Simulation summary

Hf2GeSiO8 (I-4), -2% biaxial strain in the (100) plane by PBE => lattice constant c 10.35 Å, density 8.123 g/cm³, mean distance to the nearest neighbour 1.791 Å, shortest distance from O to its first shell of neighbours 1.664 Å, longest distance from O to its first shell of neighbours 1.780 Å, strain normal to the (100) plane 1.587 %
Ruddlesden-Popper Sr2HfO4 (I4/mmm, #139), (100) in-plane biaxial strain of -1.6% by PBE => lattice constant c 12.62 Å, density 6.547 g/cm³, mean distance to the nearest neighbour 2.148 Å, shortest distance from Sr to its first shell of neighbours 2.372 Å, longest distance from Sr to its first shell of neighbours 2.372 Å, strain normal to the (100) plane 0.765 %
intermetallic MgNd (P4/mmm, #123), (001) in-plane biaxial strain of +1% by PBEsol (remark: doubtful: the cell may not be fully relaxed) => lattice constant c 3.915 Å, density 4.781 g/cm³, mean distance to the nearest neighbour 3.363 Å, shortest distance from Mg to its first shell of neighbours 3.363 Å, longest distance from Mg to its first shell of neighbours 3.363 Å, strain normal to the (001) plane -0.092 %
ordered Ta0.5Nb0.5Ru3 (P4/mmm, #123), (100) in-plane biaxial strain of +0.75% by PBEsol => lattice constant c 7.736 Å, density 12.71 g/cm³, mean distance to the nearest neighbour 2.720 Å, shortest distance from Ru to its first shell of neighbours 2.720 Å, longest distance from Ru to its first shell of neighbours 2.742 Å, strain normal to the (100) plane -0.893 %